Crystal & Symmetry & Case & Method & Remark & Surface energy [J/m²] \\
\hline
cubic Rh$_3$Sn & No. 221 & (111)-oriented surface, thickness t = 4.5 Å & WC & doubtful: it includes the strain energy of another functional's geometry & 1.63 \\